Computed values

optB88-vdW run on lead tin selenide (Pb₇SnSe₈) (P1̄), neutral Pb monovacancy (site 3 of 4), 32-atom supercell, referenced to the pure elements (remark: doubtful: it includes the strain energy of another functional's geometry) finished: defect formation enthalpy ΔHf = 1.91 eV
hybrid DFT (HSE06) run on GaAl3PAs3 (Pmm2), neutral P-on-Ga antisite, 32-atom cell, from the pure elements (remark: doubtful: it includes the strain energy of another functional's geometry) finished: defect formation enthalpy ΔHf = 3.04 eV
DFT-LDA run on Ru-Ni-Cu compound RuNiCu (P3m1), neutral Ni-on-Cu antisite defect, 27-atom supercell, referenced to the pure elements (remark: doubtful: it includes the strain energy of another functional's geometry) finished: defect formation enthalpy ΔHf = -0.01 eV
MACE-MPA-0 (machine-learned potential) run on K2Pd3Se4 (Fddd), neutral Pd-on-Se antisite, 36-atom cell, from the pure elements finished: defect formation enthalpy ΔHf = 2.04 eV
PET-MAD-S 1.6 (machine-learned potential) run on scandium palladium antimonide (ScPd₅Sb) (P4/mmm), neutral Pd monovacancy (12-fold site), 28-atom supercell, referenced to the pure elements finished: defect formation enthalpy ΔHf = 1.91 eV
DFT (PBEsol) run on Mg2LaSi2 (P4/mmm), neutral Si interstitial, 40-atom cell, from the pure elements finished: defect formation enthalpy ΔHf = 2.28 eV
SOGGA run on Sr-Au compound Sr₂Au (Pnnm), neutral Sr interstitial, 24-atom supercell, Au-rich conditions (remark: doubtful: it includes the strain energy of another functional's geometry) finished: defect formation enthalpy ΔHf = 1.12 eV
DFT (r2SCAN) run on Ge₆SiC (P1), neutral Ge monovacancy (site 6 of 6), 32-atom supercell, referenced to the pure elements (remark: doubtful: it includes the strain energy of another functional's geometry) finished: defect formation enthalpy ΔHf = 1.46 eV